Computed values

GeSi<sub>5</sub> (C2/m, no. 12), on the lattice of SnSi5
functional: MACE-MPA-0 (machine-learned potential)
minimum optical phonon frequency ω<sub>min</sub> at the Γ point (imaginary modes negative): 97.27 cm⁻¹

Ba<sub>4</sub>CaSe<sub>5</sub> (barium calcium selenide) (R-3m, no. 166), on the lattice of Ba4CaTe5
functional: r2SCAN meta-GGA
minimum optical phonon frequency ω<sub>min</sub> at the Γ point (imaginary modes negative): 26.35 cm⁻¹

MgZrIrCo intermetallic (F-43m, no. 216), +3% biaxial strain in the (110) plane, other dimensions held
functional: HSE06 hybrid DFT
minimum optical phonon frequency ω<sub>min</sub> at the Γ point (imaginary modes negative): 161.4 cm⁻¹

Pb<sub>4</sub>S<sub>4</sub>SeSn (R3m, no. 160)
functional: HSE06 hybrid DFT
minimum optical phonon frequency ω<sub>min</sub> at the Γ point (imaginary modes negative): -26.36 cm⁻¹

MnRuP<sub>4</sub> (manganese ruthenium phosphide) (P2/m, no. 10)
functional: r2SCAN meta-GGA
remark: doubtful
minimum optical phonon frequency ω<sub>min</sub> at the Γ point (imaginary modes negative): 184.2 cm⁻¹

ReInAl2 (I4/mmm), on the lattice of MnInAl2
functional: SevenNet-0 (machine-learned potential)
minimum optical phonon frequency ω<sub>min</sub> at the Γ point (imaginary modes negative): 63.19 cm⁻¹

Mg<sub>3</sub>HgS<sub>4</sub> (magnesium mercury sulfide) (Cmmm, no. 65), +3.6% shear strain between [100] and [010]
functional: SevenNet-l3i5 (machine-learned potential)
minimum optical phonon frequency ω<sub>min</sub> at the Γ point (imaginary modes negative): 56.85 cm⁻¹

HfAuIn intermetallic (F-43m, no. 216)
functional: PET-OMAD-S (machine-learned potential)
minimum optical phonon frequency ω<sub>min</sub> at the Γ point (imaginary modes negative): 139.6 cm⁻¹
directionally averaged lattice thermal conductivity κ<sub>L</sub> at 300 K: 11.11 W/m-K
mean phonon thermal conductivity κ<sub>ph</sub> at 300 K, excluding phonon-isotope scattering: 11.14 W/m-K

MnNi<sub>3</sub>S<sub>4</sub> (manganese nickel sulfide) (P-43m, no. 215), -2.25% biaxial strain in the (110) plane, other dimensions held
functional: r2SCAN meta-GGA
minimum optical phonon frequency ω<sub>min</sub> at the Γ point (imaginary modes negative): 121.9 cm⁻¹

KAgF6 (R-3m), at 3 GPa
functional: GGA-PBEsol
minimum optical phonon frequency ω<sub>min</sub> at the Γ point (imaginary modes negative): -66.36 cm⁻¹
⟨ε<sub>∞</sub>⟩: 3.437
n<sub>∞</sub> (orientational average): 1.854

anti-CdI2-type OTi<sub>2</sub>
functional: DFT-LDA
minimum optical phonon frequency ω<sub>min</sub> at the Γ point (imaginary modes negative): 165.2 cm⁻¹

LuAu2GaS4 (I-4)
functional: r²SCAN+D4
minimum optical phonon frequency ω<sub>min</sub> at the Γ point (imaginary modes negative): -42.59 cm⁻¹

CsF<sub>5</sub>KORbTi (Imm2, no. 44)
functional: HSE06 hybrid DFT
minimum optical phonon frequency ω<sub>min</sub> at the Γ point (imaginary modes negative): -63.93 cm⁻¹

HfWAu<sub>8</sub> intermetallic (Cmmm, no. 65)
functional: PET-MAD-S 1.6 (machine-learned potential)
minimum optical phonon frequency ω<sub>min</sub> at the Γ point (imaginary modes negative): 42.15 cm⁻¹

SrMgGaGe<sub>2</sub> (strontium magnesium gallium germanide) (I-4m2, no. 119)
functional: r2SCAN meta-GGA
minimum optical phonon frequency ω<sub>min</sub> at the Γ point (imaginary modes negative): 85.92 cm⁻¹

InGa3AlSb5 (R3m), -1% biaxial strain in the (0001) plane
functional: GAM
minimum optical phonon frequency ω<sub>min</sub> at the Γ point (imaginary modes negative): 30.11 cm⁻¹

Au<sub>2</sub>Ag<sub>5</sub> intermetallic (C2/m, no. 12)
functional: PET-OMat-S (machine-learned potential)
minimum optical phonon frequency ω<sub>min</sub> at the Γ point (imaginary modes negative): 61.14 cm⁻¹

Ti<sub>3</sub>MoIr<sub>2</sub> intermetallic (Cmmm, no. 65), -1% biaxial strain in the (001) plane
functional: GGA-PBEsol
minimum optical phonon frequency ω<sub>min</sub> at the Γ point (imaginary modes negative): 112.8 cm⁻¹

MgAl2GeO6 (R3)
functional: rigid-ion Morse (force field)
minimum optical phonon frequency ω<sub>min</sub> at the Γ point (imaginary modes negative): 223.1 cm⁻¹

Ba<sub>3</sub>CdN<sub>2</sub>O (P4/mmm, no. 123)
functional: SevenNet-0 (machine-learned potential)
minimum optical phonon frequency ω<sub>min</sub> at the Γ point (imaginary modes negative): -52.90 cm⁻¹

Ti<sub>3</sub>MoSi<sub>2</sub> (titanium molybdenum silicide) (Fmm2, no. 42), -1% uniaxial strain along [010]
functional: MACE-MPA-0 (machine-learned potential)
minimum optical phonon frequency ω<sub>min</sub> at the Γ point (imaginary modes negative): 105.5 cm⁻¹

Na<sub>2</sub>HgF<sub>5</sub> (sodium mercury fluoride) (P4/mmm, no. 123)
functional: r2SCAN meta-GGA
minimum optical phonon frequency ω<sub>min</sub> at the Γ point (imaginary modes negative): -145.5 cm⁻¹

O<sub>8</sub>PSr<sub>3</sub>V (R3m, no. 160), at 5 GPa
functional: PBE0
minimum optical phonon frequency ω<sub>min</sub> at the Γ point (imaginary modes negative): -53.75 cm⁻¹

GeP<sub>2</sub>Sr (I-42d, no. 122)
functional: SevenNet-0+D3(BJ) (machine-learned potential)
remark: doubtful: it relaxed to a cell whose proportions differ from the given one's by over 8%
minimum optical phonon frequency ω<sub>min</sub> at the Γ point (imaginary modes negative): 51.73 cm⁻¹

HfSe<sub>2</sub>Te<sub>2</sub>Ti (Pm, no. 6)
functional: r²SCAN+D3(BJ)
minimum optical phonon frequency ω<sub>min</sub> at the Γ point (imaginary modes negative): 76.77 cm⁻¹

Ti<sub>4</sub>CuAgAl<sub>6</sub> intermetallic (C2/m, no. 12)
functional: MACE-MPA-0 (machine-learned potential)
minimum optical phonon frequency ω<sub>min</sub> at the Γ point (imaginary modes negative): 95.12 cm⁻¹

KNaScSe<sub>4</sub>Y (P2/m, no. 10)
functional: r2SCAN meta-GGA
minimum optical phonon frequency ω<sub>min</sub> at the Γ point (imaginary modes negative): 78.17 cm⁻¹
⟨ε<sub>∞</sub>⟩: 5.546
n<sub>∞</sub> (orientational average): 2.355

NaSbOCl4 (C2/m)
functional: DFT-LDA
minimum optical phonon frequency ω<sub>min</sub> at the Γ point (imaginary modes negative): -131.2 cm⁻¹

C<sub>4</sub>HfNbSi<sub>2</sub> (P3m1, no. 156), -1.5% biaxial strain in the (0001) plane
functional: HSE06 hybrid DFT
minimum optical phonon frequency ω<sub>min</sub> at the Γ point (imaginary modes negative): 42.14 cm⁻¹

CaY<sub>2</sub>F<sub>8</sub> (calcium yttrium fluoride) (C2/m, no. 12)
functional: SevenNet-0 (machine-learned potential)
minimum optical phonon frequency ω<sub>min</sub> at the Γ point (imaginary modes negative): 60.05 cm⁻¹

Al<sub>3</sub>AsSb<sub>2</sub> (I-4m2, no. 119), +1.5% uniaxial strain along [001]
functional: r2SCAN meta-GGA
minimum optical phonon frequency ω<sub>min</sub> at the Γ point (imaginary modes negative): 67.39 cm⁻¹
directionally averaged lattice thermal conductivity κ<sub>L</sub> at 300 K: 42.20 W/m-K
in-plane (⊥ c) lattice thermal conductivity at 300 K: 46.37 W/m-K
mean phonon thermal conductivity κ<sub>ph</sub> at 300 K, excluding phonon-isotope scattering: 43.63 W/m-K

InGa2AlSb4 (C2/m)
functional: GGA-PBEsol
minimum optical phonon frequency ω<sub>min</sub> at the Γ point (imaginary modes negative): 46.49 cm⁻¹